Computed values

PBEsol gives monoclinic KGeF3 (P21/m) a lattice constant a of 4.591 Å, a lattice constant b of 5.588 Å and a lattice constant c of 7.235 Å.
LDA gives a nanosheet of hexagonal SnAt2 (P63mc) (2 ML) an electron effective mass of 0.17 m_e.
HSE06 gives a neutral mercury-on-zinc antisite (HgZn) in tetragonal CdHgZn2S4 (P-42m) (supercell size: 32 atoms, reference: pure elements) (remark: doubtful: it includes the strain energy of another functional's geometry) a formation energy of 1.53 eV.
HSE06 gives a (110)-oriented slab of MgY2Ag (~10 Å thick, outermost Ag replaced by Au) a density of states within about 0.2 eV of the Fermi level of 0.776 states/eV per atom.
PBEsol predicts that a (0001)-oriented hexagonal MnNi3 surface (P63/mmc) (t_film = 8.1 Å) has a density of states within about 0.2 eV of the Fermi level of 1.425 states/eV per atom, a spin polarisation near the Fermi level of -22.50 % and a largest spin moment on one atom of 3.470 μB.
LDA gives a (100)-oriented tetragonal Au3InSb2 surface (I4/mmm) (t_film = 5.9 Å) a theoretical band gap of 0.00 eV.
HSE03 predicts that a neutral gallium monovacancy (VGa) (12-fold site) in tetragonal ScRhGa5 (P4/mmm) (28-atom host supercell) has a density of states within about 0.4 eV of the Fermi level of 0.288 states/eV per atom.
r2SCAN predicts that the (11-20) surface of RbKZn2P2 (P-3m1) (6.1 Å film) has a surface energy of 0.56 J/m2.
PBEsol predicts that a (111)-oriented cubic Cs2UBr6 surface (Fm-3m) (t_film = 6.4 Å) (remark: doubtful: the cells may be in different spin or electronic states, so their differences needn't come from the stated change) has a surface energy of 0.05 J/m2.
PBEsol gives rhombohedral NiCu2Sn4 (R-3m) an elastic constant C33 of 140.4 GPa, an elastic constant C44 of 42.17 GPa, a Poisson's ratio (Hill average) of 0.329, a longitudinal speed of sound in a polycrystal of 4.113 km/s, a transverse speed of sound in a polycrystal of 2.078 km/s and an elastic Debye temperature of 259.4 K.
HSE06 gives a (110)-oriented tetragonal MoIr3Al2 surface (P4/mmm) (t_film = 8.1 Å) a work function of 4.83 eV.
r2SCAN predicts that tungsten at the silicon position (WSi) in orthorhombic Cu2ZnSiS4 (Pmn21) (1/4 substitution) has a net spin moment of the cell of 2 μB.